(101) NiCu4 surface in I4/mmm, No. 139, film 9.9 angstroms in thickness by DFT-PBEsol -> work function φ 4.69 eV
YAu2Ga2 in P4/nmm, No. 129 by DFT-r2SCAN -> mean density of states in a window of roughly ±0.2 eV centred on EF 0.433 states/eV per atom
CaLa2Pd3 in P4/mmm, No. 123, Sr_La center, site fraction 1/8 by DFT-r2SCAN -> a-axis lattice constant 3.611 Å, cell length c 10.94 Å, doped-site bond distance d_avg, averaged over the 14 nearest neighbours 3.412 Å, change in average atomic volume 0.035 %
InGaAsSb in Cm, (010) surface, 10.8 Å film by r2SCAN+D3(BJ)-ATM -> EA 3.99 eV
Ti3PtO in I4/mcm by DFT-r2SCAN -> formation energy -1.64 eV atom⁻¹
EuZn2 in Imma by DFT-HSE06 -> magnetic moment 2.46 μ_B/atom
stannite Cu2HgSnTe4, Pd_Cu center, site fraction 1/8 by DFT-HSE06 (remark: doubtful: it includes the strain energy of another functional's geometry) -> substitution energy E_sub 0.44 eV
zinc-blende HgSe in F-43m, No. 216 by DFT-r2SCAN -> formation energy -0.25 eV atom⁻¹; vs lab value: formation enthalpy = -60 kJ/mol (α, 298.15 K, third-law evaluation, gas flow vapour pressure)